At the PBEsol level, kotulskite (PdTe) (biaxially strained by -1.2% in the (10-10) plane) shows a DOS near E<sub>F</sub> (about ±0.2 eV) of 0.505 states/eV per atom, an average band velocity magnitude at E<sub>F</sub> of 5.880 10⁵ m/s, an intraband plasma frequency ω<sub>p</sub> (isotropic average) of 5.949 eV, a bulk resistivity × MFP, directional mean of 9.989 10⁻¹⁶ Ω m², an E(ε) − E(0) of 2.319 meV/atom and an average in-plane stress (σ<sub>xx</sub> + σ<sub>yy</sub>)/2 (tensile > 0) of -1.520 GPa.
According to HSE06, Ta5NbC4 (space group P4/m) has a DOS near E<sub>F</sub> (about ±0.2 eV) of 0.323 states/eV per atom.
According to r2SCAN-L, Mg<sub>3</sub>Pt<sub>2</sub>Au (space group P4/mmm, tetragonal) (biaxially strained by +1.5% in the (110) plane) has a DOS near E<sub>F</sub> (about ±0.2 eV) of 0.257 states/eV per atom, an E(ε) − E(0) of 3.485 meV/atom and an average in-plane stress (σ<sub>xx</sub> + σ<sub>yy</sub>)/2 (tensile > 0) of 2.373 GPa.
According to r2SCAN, CaCd<sub>5</sub>As<sub>4</sub> (space group P-3m1, trigonal) (fixed CaMg<sub>5</sub>As<sub>4</sub> cell) has a DOS near E<sub>F</sub> (about ±0.2 eV) of 0.073 states/eV per atom.